With r2SCAN+rVV10, we obtain for amorphous Ta59Hf18Zr18Si5 oxide (remark: a learned potential made the glass; this method failed its lab check; its conductivities tend to be low) an Allen-Feldman thermal conductivity at 100 K of 0.368 W/(m K), an Allen-Feldman thermal conductivity at 150 K of 0.502 W/(m K), an Allen-Feldman thermal conductivity at 200 K of 0.601 W/(m K), an Allen-Feldman thermal conductivity at 250 K of 0.674 W/(m K), an Allen-Feldman thermal conductivity at 400 K of 0.802 W/(m K) and an Allen-Feldman thermal conductivity at 500 K of 0.844 W/(m K).
With r2SCAN+rVV10, we obtain for a-Zn–Ge–Sn–O (18.1 at.% Zn, 11.4 at.% Ge, 9.8 at.% Sn and 60.6 at.% O) (remark: a learned potential made the glass; this method failed its lab check; its conductivities tend to be low) an Allen-Feldman thermal conductivity at 100 K of 0.436 W/(m K), an Allen-Feldman thermal conductivity at 150 K of 0.567 W/(m K), an Allen-Feldman thermal conductivity at 200 K of 0.652 W/(m K), an Allen-Feldman thermal conductivity at 250 K of 0.710 W/(m K), an Allen-Feldman thermal conductivity at 400 K of 0.801 W/(m K) and an Allen-Feldman thermal conductivity at 500 K of 0.829 W/(m K).
With r2SCAN+rVV10, we obtain for a-Si–Ba–O (31 at.% Si, 3.4 at.% Ba and 65.5 at.% O) (remark: a learned potential made the glass; this method failed its lab check; its conductivities tend to be low) an Allen-Feldman thermal conductivity at 100 K of 0.428 W/(m K), an Allen-Feldman thermal conductivity at 150 K of 0.590 W/(m K), an Allen-Feldman thermal conductivity at 200 K of 0.704 W/(m K), an Allen-Feldman thermal conductivity at 250 K of 0.787 W/(m K), an Allen-Feldman thermal conductivity at 400 K of 0.936 W/(m K) and an Allen-Feldman thermal conductivity at 500 K of 0.991 W/(m K).
With r2SCAN+rVV10, we obtain for a-Si:H (52 at.% Si and 48 at.% H, 2.115 g/cm3) (remark: a learned potential made the glass; this method failed its lab check; its conductivities tend to be low) an Allen-Feldman thermal conductivity at 100 K of 0.348 W/(m K), an Allen-Feldman thermal conductivity at 150 K of 0.440 W/(m K), an Allen-Feldman thermal conductivity at 200 K of 0.504 W/(m K), an Allen-Feldman thermal conductivity at 250 K of 0.550 W/(m K), an Allen-Feldman thermal conductivity at 400 K of 0.625 W/(m K) and an Allen-Feldman thermal conductivity at 500 K of 0.648 W/(m K).
Calculations on amorphous Ta87Te13 oxide with r2SCAN+rVV10 (remark: a learned potential made the glass; this method failed its lab check; its conductivities tend to be low) yield an Allen-Feldman thermal conductivity at 600 K of 0.726 W/(m K).
With r2SCAN+rVV10, we obtain for a-As5Te4Se (remark: a learned potential made the glass; this method failed its lab check; its conductivities tend to be low) an Allen-Feldman thermal conductivity at 100 K of 0.129 W/(m K), an Allen-Feldman thermal conductivity at 150 K of 0.135 W/(m K), an Allen-Feldman thermal conductivity at 200 K of 0.137 W/(m K), an Allen-Feldman thermal conductivity at 250 K of 0.138 W/(m K), an Allen-Feldman thermal conductivity at 400 K of 0.139 W/(m K) and an Allen-Feldman thermal conductivity at 500 K of 0.139 W/(m K).
With r2SCAN+rVV10, we obtain for an amorphous solid of 10.0% As, 32.5% Ge, 57.5% Se by atoms (remark: a learned potential made the glass; this method failed its lab check; its conductivities tend to be low) an Allen-Feldman thermal conductivity at 600 K of 0.167 W/(m K).
With r2SCAN+rVV10, we obtain for a-BN:H (59 at.% B, 14 at.% N and 27 at.% H, 2.428 g/cm3) (remark: a learned potential made the glass; the glass is under strong stress; the alloy has partly unmixed; this method failed its lab check; its conductivities tend to be low) an Allen-Feldman thermal conductivity at 600 K of 2.06 W/(m K).
Calculations on a-Ti–Si–O (21.3 at.% Ti, 12 at.% Si and 66.7 at.% O) with r2SCAN+rVV10 (remark: a learned potential made the glass; this method failed its lab check; its conductivities tend to be low) yield an Allen-Feldman thermal conductivity at 600 K of 1.21 W/(m K).
With r2SCAN+rVV10, we obtain for a-Sn–In–Si–Zn–O (20.3 at.% Sn, 7.1 at.% In, 5 at.% Si, 3.2 at.% Zn and 64.4 at.% O) (remark: a learned potential made the glass; this method failed its lab check; its conductivities tend to be low) an Allen-Feldman thermal conductivity at 100 K of 0.412 W/(m K), an Allen-Feldman thermal conductivity at 150 K of 0.539 W/(m K), an Allen-Feldman thermal conductivity at 200 K of 0.625 W/(m K), an Allen-Feldman thermal conductivity at 250 K of 0.684 W/(m K), an Allen-Feldman thermal conductivity at 400 K of 0.777 W/(m K) and an Allen-Feldman thermal conductivity at 500 K of 0.805 W/(m K).
With r2SCAN+rVV10, we obtain for a-Ta–Zr–O (25.6 at.% Ta, 3.5 at.% Zr and 70.9 at.% O) (remark: a learned potential made the glass; this method failed its lab check; its conductivities tend to be low) an Allen-Feldman thermal conductivity at 100 K of 0.364 W/(m K), an Allen-Feldman thermal conductivity at 150 K of 0.489 W/(m K), an Allen-Feldman thermal conductivity at 200 K of 0.579 W/(m K), an Allen-Feldman thermal conductivity at 250 K of 0.646 W/(m K), an Allen-Feldman thermal conductivity at 400 K of 0.761 W/(m K) and an Allen-Feldman thermal conductivity at 500 K of 0.800 W/(m K).
Calculations on a-GeSbTe (atomic ratio Ge:Sb:Te = 37:14:49) with r2SCAN+rVV10 (remark: a learned potential made the glass; this method failed its lab check; its conductivities tend to be low) yield an Allen-Feldman thermal conductivity at 600 K of 0.161 W/(m K).
With r2SCAN+rVV10, we obtain for a-La–Si–Zr–O (21.8 at.% La, 11.1 at.% Si, 4.1 at.% Zr and 63 at.% O) (remark: a learned potential made the glass; this method failed its lab check; its conductivities tend to be low) an Allen-Feldman thermal conductivity at 100 K of 0.380 W/(m K), an Allen-Feldman thermal conductivity at 150 K of 0.496 W/(m K), an Allen-Feldman thermal conductivity at 200 K of 0.575 W/(m K), an Allen-Feldman thermal conductivity at 250 K of 0.628 W/(m K), an Allen-Feldman thermal conductivity at 400 K of 0.713 W/(m K) and an Allen-Feldman thermal conductivity at 500 K of 0.739 W/(m K).
Calculations on amorphous Hf56La44 oxynitride with 24% N with r2SCAN+rVV10 (remark: a learned potential made the glass; this method failed its lab check; its conductivities tend to be low) yield an Allen-Feldman thermal conductivity at 600 K of 0.851 W/(m K).
With r2SCAN+rVV10, we obtain for a-Zn–Sn–Ga–O (27.4 at.% Zn, 13.3 at.% Sn, 2.1 at.% Ga and 57.2 at.% O) (remark: a learned potential made the glass; this method failed its lab check; its conductivities tend to be low) an Allen-Feldman thermal conductivity at 100 K of 0.471 W/(m K), an Allen-Feldman thermal conductivity at 150 K of 0.615 W/(m K), an Allen-Feldman thermal conductivity at 200 K of 0.712 W/(m K), an Allen-Feldman thermal conductivity at 250 K of 0.779 W/(m K), an Allen-Feldman thermal conductivity at 400 K of 0.880 W/(m K) and an Allen-Feldman thermal conductivity at 500 K of 0.910 W/(m K).
With r2SCAN+rVV10, we obtain for a-GeSbTeSe (atomic ratio Ge:Sb:Te:Se = 35:14:22:29) (remark: a learned potential made the glass; this method failed its lab check; its conductivities tend to be low) an Allen-Feldman thermal conductivity at 100 K of 0.160 W/(m K), an Allen-Feldman thermal conductivity at 150 K of 0.168 W/(m K), an Allen-Feldman thermal conductivity at 200 K of 0.172 W/(m K), an Allen-Feldman thermal conductivity at 250 K of 0.173 W/(m K), an Allen-Feldman thermal conductivity at 400 K of 0.175 W/(m K) and an Allen-Feldman thermal conductivity at 500 K of 0.176 W/(m K).